H₂/NiSi(010) (Ni/Si-terminated, axis convention b < a < c) by detailed balance with unit sticking on r2SCAN+rVV10//rev-vdW-DF2 (remark: the same calculation in rev-vdW-DF2 missed its lab check on binding energies) → log10 of the desorption rate constant in s⁻¹ (200 °C) 13.1, log10 of the desorption rate constant in s⁻¹ (300 °C) 13.4, log10 of the desorption rate constant in s⁻¹ (400 °C) 13.5
CH₃CH₂I on the (111) surface of platinum by detailed balance with unit sticking on rev-vdW-DF2 (remark: this method missed its lab check on binding energies) → log10 of the desorption rate constant in s⁻¹ (200 °C) 3.9, log10 of the desorption rate constant in s⁻¹ (300 °C) 6.0, log10 of the desorption rate constant in s⁻¹ (400 °C) 7.4
AlH₂(N(CH₃)₂) on RuAl(100) terminated by aluminum by detailed balance with unit sticking on rev-vdW-DF2 (remark: this method missed its lab check on binding energies) → log10 of the desorption rate constant in s⁻¹ (200 °C) -9.7, log10 of the desorption rate constant in s⁻¹ (300 °C) -4.8, log10 of the desorption rate constant in s⁻¹ (400 °C) -1.4
CH₂CNH adsorbed on the Hf/N termination of HfN(100) by detailed balance with unit sticking on RPBE//rev-vdW-DF2 (remark: the same calculation in rev-vdW-DF2 missed its lab check on binding energies) → log10 of the desorption rate constant in s⁻¹ (200 °C) -0.2, log10 of the desorption rate constant in s⁻¹ (300 °C) 3.0, log10 of the desorption rate constant in s⁻¹ (400 °C) 5.2
CH4 adsorbed on Al-terminated θ-CuAl2(001) by detailed balance with unit sticking on optB88-vdW//rev-vdW-DF2 (remark: the same calculation in rev-vdW-DF2 missed its lab check on binding energies) → log10 of the desorption rate constant in s⁻¹ (200 °C) 11.0, log10 of the desorption rate constant in s⁻¹ (300 °C) 11.1, log10 of the desorption rate constant in s⁻¹ (400 °C) 11.1
AlH(CH3)Cl adsorbed on Al/Co-terminated CoAl(110) by detailed balance with unit sticking on rev-vdW-DF2 (remark: this method missed its lab check on binding energies; some starts fell apart, so it may be short-lived) → log10 of the desorption rate constant in s⁻¹ (200 °C) -11.1, log10 of the desorption rate constant in s⁻¹ (300 °C) -6.2, log10 of the desorption rate constant in s⁻¹ (400 °C) -2.8
HCN* on Si-terminated TaSi₂(101̄2) by detailed balance with unit sticking on optB88-vdW//rev-vdW-DF2 (remark: the same calculation in rev-vdW-DF2 missed its lab check on binding energies) → log10 of the desorption rate constant in s⁻¹ (200 °C) -3.5, log10 of the desorption rate constant in s⁻¹ (300 °C) 0.2, log10 of the desorption rate constant in s⁻¹ (400 °C) 2.7
ZrCl4 adsorbed on Si-terminated ZrSi2(021) (axes c < a < b) by detailed balance with unit sticking on optB88-vdW//rev-vdW-DF2 (remark: the same calculation in rev-vdW-DF2 missed its lab check on binding energies) → log10 of the desorption rate constant in s⁻¹ (200 °C) 1.2, log10 of the desorption rate constant in s⁻¹ (300 °C) 4.0, log10 of the desorption rate constant in s⁻¹ (400 °C) 6.0
CH3OH adsorbed on Al/Ir-terminated IrAl(110) by detailed balance with unit sticking on rev-vdW-DF2 (remark: this method missed its lab check on binding energies) → log10 of the desorption rate constant in s⁻¹ (200 °C) 8.5, log10 of the desorption rate constant in s⁻¹ (300 °C) 9.8, log10 of the desorption rate constant in s⁻¹ (400 °C) 10.6
TaBr₅* on Al-terminated Al₃Ta(110) by detailed balance with unit sticking on optB88-vdW//rev-vdW-DF2 (remark: the same calculation in rev-vdW-DF2 missed its lab check on binding energies) → log10 of the desorption rate constant in s⁻¹ (200 °C) -6.9, log10 of the desorption rate constant in s⁻¹ (300 °C) -2.7, log10 of the desorption rate constant in s⁻¹ (400 °C) 0.2
AlF₃ on the (110) surface of tungsten by detailed balance with unit sticking on r2SCAN+rVV10//rev-vdW-DF2 (remark: the same calculation in rev-vdW-DF2 missed its lab check on binding energies) → log10 of the desorption rate constant in s⁻¹ (200 °C) -7.9, log10 of the desorption rate constant in s⁻¹ (300 °C) -3.7, log10 of the desorption rate constant in s⁻¹ (400 °C) -0.7
NH₃* on Al-terminated Al₃Ti(110) by detailed balance with unit sticking on rev-vdW-DF2 (remark: this method missed its lab check on binding energies) → log10 of the desorption rate constant in s⁻¹ (200 °C) 7.0, log10 of the desorption rate constant in s⁻¹ (300 °C) 8.3, log10 of the desorption rate constant in s⁻¹ (400 °C) 9.2
NbH3Cp2 adsorbed on Si-terminated NbSi2(10-12) by detailed balance with unit sticking on rev-vdW-DF2 (remark: this method missed its lab check on binding energies) → log10 of the desorption rate constant in s⁻¹ (200 °C) 2.1, log10 of the desorption rate constant in s⁻¹ (300 °C) 4.8, log10 of the desorption rate constant in s⁻¹ (400 °C) 6.6
Hacac adsorbed on Ru(10-15), Hacac: acetylacetone (enol) by detailed balance with unit sticking on r2SCAN+rVV10//rev-vdW-DF2 (remark: the same calculation in rev-vdW-DF2 missed its lab check on binding energies) → log10 of the desorption rate constant in s⁻¹ (200 °C) -11.3, log10 of the desorption rate constant in s⁻¹ (300 °C) -6.1, log10 of the desorption rate constant in s⁻¹ (400 °C) -2.5
HCN* on Si-terminated Mo₅Si₃(110) by detailed balance with unit sticking on r2SCAN+rVV10//rev-vdW-DF2 (remark: the same calculation in rev-vdW-DF2 missed its lab check on binding energies) → log10 of the desorption rate constant in s⁻¹ (200 °C) -1.5, log10 of the desorption rate constant in s⁻¹ (300 °C) 1.7, log10 of the desorption rate constant in s⁻¹ (400 °C) 3.9
CO₂ on the (111) surface of molybdenum by detailed balance with unit sticking on optB88-vdW//rev-vdW-DF2 (remark: the same calculation in rev-vdW-DF2 missed its lab check on binding energies) → log10 of the desorption rate constant in s⁻¹ (200 °C) -5.2, log10 of the desorption rate constant in s⁻¹ (300 °C) -1.5, log10 of the desorption rate constant in s⁻¹ (400 °C) 1.1